Simulation summary

When amorphous HfO₂ with 5.0 oxygen atoms per nm² of its clean surface exchanged for bromine at 2 Br per O (cell area 1.20 nm²) is calculated with r2SCAN+rVV10 (remark: a rebuilt layer, which a real surface needn't reach; from a provisional projection; one patch of a glass that a learned potential made), the initial mean ICOHP of intact Hf–O backbonds, surface Hf later bonded to 1 added Br is -4.39 eV and the ICOHP_avg,after of retained Hf–O back bonds for surface Hf coordinated by 1 added Br is -4.70 eV.

When hydroxylated α-cristobalite SiO₂(101) with 4.9 single silanols per nm², after adsorption of 1.2 HCl per nm² (cell area 1.63 nm²) is calculated with r2SCAN+rVV10 (remark: from a provisional projection), the initial mean ICOHP of intact Si–O backbonds, surface Si later bonded to 1 added Cl is -8.97 eV and the ICOHP_avg,after of retained Si–O back bonds for surface Si coordinated by 1 added Cl is -8.92 eV.

We ran r2SCAN+rVV10 on a rearranged variant of OH/a-InGaZnO₄ after 1.7 F-for-OH substitutions per nm² (cell area 1.16 nm²) (remark: from a provisional projection; one patch of a glass that a learned potential made) and found that its initial mean ICOHP of intact Ga–O backbonds, surface Ga later bonded to 1 added F is -6.12 eV and its ICOHP_avg,after of retained Ga–O back bonds for surface Ga coordinated by 1 added F is -6.24 eV.